DFT results

Calculations on orthorhombic V5Ir (Cmmm, orthorhombic) with PBEsol yield a mean density of states in a window of roughly ±0.2 eV centred on E_F of 0.772 states/eV per atom, a Hill shear modulus of 90.87 GPa, a Hill-averaged Young's modulus of 241.9 GPa, a Voigt-Reuss-Hill Poisson ratio ν_VRH of 0.331, a longitudinal sound speed in the polycrystalline material of 6.145 km s⁻¹ and a speed of sound (shear waves, polycrystal) of 3.089 km s⁻¹.

With r2SCAN, we obtain for the (100) facet of tetragonal CaMg2Cu2 (I4/mmm, tetragonal) (thickness t = 8.3 Å) (remark: doubtful) a mean density of states in a window of roughly ±0.2 eV centred on E_F of 0.504 states/eV per atom.

Calculations on the (110) facet of cubic YScAgCu (F-43m, cubic) (thickness t = 7.2 Å) with r2SCAN yield a mean density of states in a window of roughly ±0.2 eV centred on E_F of 0.936 states/eV per atom.

Calculations on monoclinic ZrPt2Se4Te2 (Cm, monoclinic) with optB88-vdW yield a mean density of states in a window of roughly ±0.2 eV centred on E_F of 0.178 states/eV per atom.

With vdW-DF3-opt2, we obtain for monoclinic MgBi2 (C2/m, monoclinic) a mean density of states in a window of roughly ±0.2 eV centred on E_F of 0.416 states/eV per atom.

Calculations on the (001) surface of RuN2 (Pnnm) (4.0 Å film) with r2SCAN yield a mean density of states in a window of roughly ±0.2 eV centred on E_F of 0.476 states/eV per atom.

With PBEsol, we obtain for the (110) surface of VNiGe (Pnma) (7.7 Å film) a mean density of states in a window of roughly ±0.2 eV centred on E_F of 0.991 states/eV per atom.

With PBEsol, we obtain for the (10-10) facet of rhombohedral Ca4RhAu3 (R-3m, rhombohedral) (thickness t = 4.3 Å) (remark: doubtful) a mean density of states in a window of roughly ±0.2 eV centred on E_F of 0.487 states/eV per atom.

Calculations on monoclinic La2ZnSi (P21/m, monoclinic) with vdW-DF3-opt1 yield a mean density of states in a window of roughly ±0.2 eV centred on E_F of 0.915 states/eV per atom.

With HSE06, we obtain for the (101) facet of tetragonal Ta5Mo4 (I4/mmm, tetragonal) (thickness t = 12.1 Å) a mean density of states in a window of roughly ±0.2 eV centred on E_F of 0.631 states/eV per atom.

With r2SCAN+rVV10, we obtain for the (100) surface of YCo2Ge2 (P4/nmm) (4.0 Å film) (remark: doubtful) a mean density of states in a window of roughly ±0.2 eV centred on E_F of 0.857 states/eV per atom.

Calculations on a thin film exposing the (010) face of CaNiAl (thickness ≈ 8 Å, indices referred to the ordered cell) with HSE06 yield a mean density of states in a window of roughly ±0.2 eV centred on E_F of 0.319 states/eV per atom.

With PBEsol, we obtain for the (10-10) facet of hexagonal MgCuSb (P63mc, hexagonal) (thickness t = 15.0 Å) a mean density of states in a window of roughly ±0.2 eV centred on E_F of 0.196 states/eV per atom.

With LDA, we obtain for the (001) surface of Y2Hf2N3 (C2/m) (10.9 Å film) a mean density of states in a window of roughly ±0.2 eV centred on E_F of 0.554 states/eV per atom.

Calculations on the (100) facet of tetragonal Ag8In (I4/mmm, tetragonal) (thickness t = 8.7 Å) with HSE06 yield a mean density of states in a window of roughly ±0.2 eV centred on E_F of 0.273 states/eV per atom.

With HSE06, we obtain for the (100) facet of monoclinic PtAg2 (P2/m, monoclinic) (thickness t = 13.9 Å) a mean density of states in a window of roughly ±0.2 eV centred on E_F of 0.306 states/eV per atom.